Calculated properties

DFT (r2SCAN) run on Sc2Co2Si (space group P-1), neutral Co vacancy, 30-atom cell finished: average outward relaxation of the first-neighbor shell around the defect = 0.058 Å, largest displacement magnitude among host-lattice atoms = 0.103 Å
DFT (r2SCAN) run on Al5Ti (space group #12), (010) face, 4.3 Å thick film finished: E_vac − EF = 4.20 eV
DFT (r2SCAN) run on Ga10PdLa2, thin (101)-oriented layer, thickness ≈ 13 Å, indices referred to the ordered cell finished: DOS within ~0.2 eV of EF = 0.303 states/eV per atom
PET-MAD-S 1.6 (machine-learned potential) run on Au3K2CsSb2 (space group #166), rubidium substituting for cesium, substituted fraction x = 1/4 finished: substitutional energy = 0.12 eV
WC run on CdZn5S4Se2 (space group Pm), Bi substituting for Se (site 1 of 2), 1 in 4 finished: calculated energy of the lowest unoccupied state relative to the highest occupied state = 0.000 eV
DFT (r2SCAN) run on Mg2SeI2 (space group P-3m1) (remark: doubtful: it includes the strain energy of another functional's geometry) finished: formation energy = -1.39 eV/atom
DFT (r2SCAN) run on CuAg2Co2 (space group #160), neutral cobalt vacancy (next to 3 Ag, 6 Co and 3 Cu), 35-site supercell finished: average outward relaxation of the first-neighbor shell around the defect = -0.009 Å, largest displacement magnitude among host-lattice atoms = 0.105 Å
DFT (r2SCAN) run on CuNiZr4 (space group #124), neutral zirconium vacancy, 24-site supercell finished: DOS within ~0.4 eV of EF = 1.063 states/eV per atom
r²SCAN+SOC run on AlAg8 (space group #139) finished: DOS within ~0.2 eV of EF = 0.264 states/eV per atom
PET-OMat-S (machine-learned potential) run on Sr4Mg2Bi3P (space group Cm) finished: Hill-averaged shear modulus GH = 18.99 GPa, polycrystalline Young's modulus (Hill) = 47.33 GPa, maximum phonon frequency at Γ (simulation cell) = 241.6 cm⁻¹, alloy formation enthalpy from the Cmc21 parent compounds Sr2MgBi2 and Sr2MgP2 = 19.34 meV/atom, VRH Poisson's ratio = 0.246, vL (polycrystal) = 3.321 km s⁻¹
hybrid DFT (HSE06) run on Zn7SSe6 (space group #44), neutral zinc self-interstitial, vs. pure elements, 28 atoms/cell finished: defect formation energy = 3.21 eV
DFT (LDA) run on Y6P5As (space group #12), (010) face, 17.9 Å thick film finished: E_vac − EF = 4.03 eV
DFT-PBEsol run on MgS (space group P42/mnm), (101) surface, 10.5 Å film finished: E_vac − E_CBM = 3.25 eV
MS0 run on PtMoVTi (space group #216), (110) face, 8.7 Å thick film finished: DOS within ~0.2 eV of EF = 0.868 states/eV per atom
DFT (r2SCAN) run on wurtzite-derived BeSiN2, manganese substituting for silicon, substituted fraction x = 1/8 (remark: doubtful: the cell isn't fully relaxed) finished: net magnetic moment of the simulation cell (spin only) = 3 μ_B, maximum site-projected spin moment = 2.516 μ_B
DFT-PBEsol run on Hg5O4Br2 (space group Ibam), neutral O vacancy, 44-atom cell, from the pure elements finished: defect formation energy = 1.08 eV